formula, system, functional, remark, surface energy γ [J/m^2]
wurtzite manganese(II) selenide, "(10-10) face, slab thickness = 10.8 Å", PET-OMat-S+D3(BJ) (machine-learned potential), not the ground state, 0.6